Simulation summary

At the r2SCAN level, the H–Hf complex (H_i–Hf_Si) in low quartz (silicon dioxide) (total magnetic moment 1 μB for q = 0 and 0 μB for q = -1, metastable configuration at q = 0) (remark: one charge is never the lowest (negative U); one vibration describes it poorly; such values missed their lab check) shows a HR factor, q = 0, starting at the q = -1 geometry of 60, an effective phonon energy at charge 0, 0/-1 configuration coordinate of 27 meV, a HR factor, q = -1, starting at the q = 0 geometry of 53, an effective phonon energy at charge -1, 0/-1 configuration coordinate of 54 meV and a luminescence band width at 0 K for capture of a hole by the defect with charge -1 of 0.61 eV.